DFT results

Si₀.₇₃H₀.₁₆B₀.₁₁ glass (ρ = 2.262 g/cm³) was studied in r2SCAN+rVV10 (remark: a learned potential made the glass; this method failed its lab check; its conductivities tend to be low), where its thermal conductivity at 300 K from Allen-Feldman theory equals 0.670 W/mK and its coefficient of thermal diffusivity at 300 K equals 0.368 mm²/s.
(SiO₂)₀.₆₄(Li₂O)₀.₃₆ glass was studied in r2SCAN+rVV10 (remark: a learned potential made the glass; this method failed its lab check; its conductivities tend to be low), where its thermal conductivity at 300 K from Allen-Feldman theory equals 1.03 W/mK and its coefficient of thermal diffusivity at 300 K equals 0.450 mm²/s.